First-principles data

trigonal Zr3Os2Pt (P-3m1) was studied in r2SCAN, where its width of the hyperbolic energy window equals 0.00 eV, its chroma √(a*² + b*²) equals 4, its CIE 1976 lightness (L*) equals 73, its CIELAB a* equals 3, its CIELAB b* equals -4 and its smallest principal plasma frequency ħω_p equals 4.10 eV.